PBE run on hexagonal-diamond germanium [P63/mmc], under biaxial strain of +1.2% in the (10-10) plane finished: calculated band-gap energy = 0.00 eV